Crystal	System	Functional	Remark	Result
pseudomorphic Os overlayer on Cu(100)	-	PBEsol	the same calculation in r2SCAN+rVV10 missed its lab check on wetting	energy change per atom on transferring metal from its unstrained bulk to monolayer 1 (negative when it wets) 1.42 eV; formation energy per atom of monolayer 2 relative to the unstrained bulk metal 0.74 eV; formation energy per atom of monolayer 3 relative to the unstrained bulk metal 0.55 eV; formation energy of the first monolayer per unit area, from the bulk metal and the bare substrate 3.58 J m-2; E$_{b}$ per atom at 1 ML vs. free atoms (positive = bound) 8.04 eV; ΔE$_{bury}$ per atom (first ML beneath one substrate layer) -0.30 eV
CH$_{3}$* on Al-terminated θ-CuAl$_{2}$(001)	cell cross-section 1.46 nm^2	rev-vdW-DF2	not checked against measurements	E$_{ads}$ per adsorbate at 0.7 nm⁻² (average, negative = bound) -2.27 eV; E$_{ads}$ per adsorbate at 2.7 nm⁻² (average, negative = bound) -2.29 eV; E$_{ads}$ per adsorbate at 5.5 nm⁻² (average, negative = bound) -2.28 eV; E$_{ads}$ per adsorbate at 8.2 nm⁻² (average, negative = bound) -2.18 eV; E$_{ads}$ per adsorbate at 9.6 nm⁻² (average, negative = bound) -2.02 eV